crystal & symmetry & system & method & remark & result \\
\hline
initially bare α-Al2O3(1-102), after replacing 4.1 O per nm² by 2 Br each & - & 1.22 nm² cell & r2SCAN+rVV10 & a rebuilt layer, which a real surface needn't reach; from a provisional projection & initial-state average ICOHP of the back bonds to O left unbroken, for surface Al that gains 1 added Br neighbors -4.73 eV; mean ICOHP per intact Al–O back bond in the modified surface, surface Al carrying 1 added Br -4.84 eV \\
uncovered Cu(111) surface & - & reaction SiCl4 → SiCl3* + Cl* (dissociative adsorption), 0.88 nm² simulation cell & transition-state theory on r2SCAN+rVV10 & this method missed its lab check on barriers & log10 of the reaction rate per free site in s⁻¹ from the gas at 1 Torr and 100 °C -2.3; log10 of the reaction rate per free site in s⁻¹ from the gas at 1 Torr and 200 °C -1.3; log10 of the reaction rate per free site in s⁻¹ from the gas at 1 Torr and 300 °C -0.6; log10 of the reaction rate per free site in s⁻¹ from the gas at 1 Torr and 400 °C -0.1; log10[k(100 °C)/s⁻¹], starting from the adsorbed state 2.7; log10[k(200 °C)/s⁻¹], starting from the adsorbed state 4.9 \\
H-terminated Si$_{0.5}$Ge$_{0.5}$(100)-(2×1) (one H per dimer atom) & - & band of the twist of CH2 bonded to C and N (3 modes per cell) at the reacting site after the step Si-H* + Hf(NEtMe)4 → Si-Hf(NEtMe)3* + HNEtMe, slab model with a cell area of 1.2 nm² & rev-vdW-DF2 & not checked against measurements; one random arrangement of the alloy; the product may have lower forms & IR intensity per cell from the dynamic dipole normal to the surface 3.5 km/mol \\
O-covered Ir(111) (0.25 ML, fcc sites, 2×2) & - & N atom (bonded to H and 2 C, and to Ir of the surface) of intact adsorbed HNEtMe, adsorbed at an areal density of 0.98/nm² & r2SCAN+rVV10 & - & internuclear distance of the nitrogen-hydrogen bond 1.02 Å; smallest bond length d(N–C) 1.48 Å; maximum N–C bond length 1.50 Å; bond length between adsorbate N and surface Ir 2.20 Å; z coordinate relative to the highest non-hydrogen atom of the slab without adsorbate 1.1 Å \\
amorphous In-Ga-Zn oxide (In:Ga:Zn = 5:1:6) & - & O atom (bonded to 4 In; to 3 In without the defect; 3.64 Å from the defect) at interstitial H (charge +1; as a hydroxyl; nearest metals In at 2.6 Å, In at 2.7 Å, In at 2.7 Å, Zn at 2.9 Å and Ga at 2.9 Å) & r2SCAN meta-GGA & such values missed their lab check; a learned potential made the glass; includes a lasting rearrangement of the glass; the sign means little, as η is near 1 & ¹⁷O C_Q 2.47 MHz; η (EFG) 0.99 \\
HfO$_{4}$Zr & Pc & La$_{\mathrm{Hf}}$–Y$_{\mathrm{Hf}}$ center, polar orthorhombic phase, Hf and Zr in alternate (001) planes, charge -1, spin 1/2, about C1 symmetry, nucleus: O with 1 O at 2.13 Å, 1 Hf at 2.19 Å, 2 Zr at 2.19 to 2.28 Å and 1 Y at 2.38 Å, 2.13 Å from the atom with the most spin & r2SCAN on HSE06 geometries & this charge is never the stable one; in a test radical the isotropic part was over 25% off the all-electron value & isotropic hyperfine parameter a for ¹⁷O -81.9 MHz; anisotropic ¹⁷O hyperfine coupling constant b (A∥ = a + 2b) -59.8 MHz \\
zircon-type HfO$_{4}$Si & - & Sn$_{\mathrm{Hf}}$ defect, charge +1, spin 1/2, about C1 symmetry, nucleus: O with 1 Si at 1.66 Å and 1 Hf at 2.12 Å, with the most spin & HSE06 hybrid DFT & - & isotropic hyperfine parameter a for ¹⁷O -57.2 MHz; anisotropic ¹⁷O hyperfine coupling constant b (A∥ = a + 2b) -94.1 MHz; ¹⁷O NQCC -9.97 MHz; quadrupole asymmetry parameter 0.77; Voronoi spin population of the atom 0.589 electrons; spin-up minus spin-down s occupation in the atom's PAW sphere 0.011 electrons \\
(101)-oriented α-cristobalite SiO$_{2}$ with surface concentrations of 2.4 × 10¹⁴ OSi(CH3)3/cm² and 2.4 × 10¹⁴ OH/cm² & - & F atom (bonded to Ti; one of 4 alike) of intact adsorbed TiF4, adsorbed at an areal density of 0.61/nm² & PBEsol ΔSCF on r2SCAN+rVV10 geometries & its lab check passed, but had no case like this; one of several forms of this termination & E$_{B}$(F 1s) (adsorbate-free surface E$_{vac}$ = 0, calibrated to one experimental line) 690.47 eV \\